{"compound": "CuNiZn2S8", "space_group": "P-1", "method": "r2SCAN", "D(E) averaged from about 0.4 eV below to about 0.4 eV above EF [states/eV per atom]": 0.373, "formation energy referenced to the P21/c phases of NiZnS4 and CuZnS4 [meV per atom]": -4.171}